Computed values

We ran rev-vdW-DF2 on substitutional Cl at a top-layer Si site of Ni/Si-terminated NiSi(010) (b < a < c setting, Cl relaxes off-site) (remark: this method missed its lab check on pure metals) and found that its substitution energy of Cl for Si (Cl referenced to gas-phase HCl minus ½ H₂, Si to solid Si) is -0.57 eV and its segregation energy relative to the equivalent site 5.0 Å below the surface (negative if this site is favored) is -3.53 eV.
When the transition state in the aqueous oxidation of the Si-H bond of Si(SiH3)3-H (a cluster model of silicon) by peracetic acid with HF (3 further explicit waters, etchant at 1 mol/L, its parts already together, one-step oxidation; at this point: Si-O forms, H-O forms, Si-H breaks, O-O breaks and 4 H transfers) is calculated with B3LYP-D4/C-PCM, the internuclear distance of the scissile Si–H bond to the leaving group is 1.597 angstrom, the magnitude of the imaginary vibrational frequency is 806 1/cm, the internuclear distance of the nascent Si–O bond is 2.846 angstrom and the ∠(incoming group···central atom–leaving group) is 15 deg.
When rhenium substituting for gallium in gallium nitride (GaN) (net spin moment: 1 μB for charge +1, 0 μB for charge 0) is calculated with hybrid DFT (HSE06) (remark: such energies were too low in their lab check), the vertical electron photoionization energy of the defect in charge state 0 is 0.86 eV and the vertical photoluminescence energy for hole capture at charge 0 is 2.35 eV.
When a silicon–germanium defect pair (Siᵢ–Ge(Si)) in silicon (Si) (charge -1, spin 1/2, about Cs symmetry, nucleus: Si with 4 Si at 2.33 to 2.35 Å, 3.99 Å from the atom with the most spin, mean of 2 alike) is calculated with hybrid DFT (HSE06) (remark: probably depends on the cell's size; sensitive to the k-mesh; the isotropic part lacks core polarization), the ²⁹Si Fermi contact term is -36.2 MHz and the anisotropic part b of the silicon-29 hyperfine interaction (where A∥ = a + 2b) is -0.38 MHz.
We ran HSE06-D3(BJ)//r2SCAN+rVV10 on the ligand transfer F* + SiHCl(CH3)2 → Cl* + SiHF(CH3)2, which hands Cl to a top Hf atom (originally bonded to 6 F) on non-crystalline HfF₄ (periodic surface cell, 1.39 nm² in area) (remark: not checked against measurements; one site of one small amorphous model) and found that its adsorption energy before reaction (negative if bound) is -0.84 eV, its reaction energy from the separated reactants to the separated products is -0.20 eV, its energy change from the separated reactants to the products as adsorbed, desorption not included is -0.99 eV and its energy of the desorbed gaseous product relative to its adsorbed state is 0.79 eV.
We ran ωB97M-V/SMD//B3LYP-D4 on the aqueous cleavage of the Sn-O bond of Sn(CH3)(OH)2-OSn(OH)2CH3 (a cluster model of a tin-oxo resist) by water (hydrolysis in pure H₂O, 3 explicit waters in addition to the reactants) (remark: this method missed its lab check; includes the metal's uptake of water; the metal may hold too few waters; forms with a further bridge, which can be much lower, were left out) and found that its Gibbs free energy of the reactant complex relative to the separated reactants at 25 °C is 5.3 kJ mol⁻¹, its Gibbs free energy of activation for Sn–O bond cleavage at 25 °C relative to the separated reactants is 19.9 kJ mol⁻¹ and its ΔG_PC relative to isolated reactants (T = 25 °C) is 13.2 kJ mol⁻¹.
When chromium at an interstitial site in 2H-tungsten diselenide is calculated with hybrid DFT (HSE06) (remark: a lower state may be missing; a charge may not be stable; a further charge may be stable; this method missed its lab check), the highest stable charge q is 2 e.
When [Ni(SO₄)(OH)(H₂O)₄]⁻(aq) (octahedral, triplet, ligand bound by 1 sulfuryl O; ligand, in any protonation state: sulfate) is calculated with B3LYP-D4/C-PCM with no outer waters, the bond distance d(O–H) for the H with the most positive atomic charge is 0.971 angstrom, the ZPE correction is 339.2 kJ mol⁻¹ and the coordination number of nickel is 6.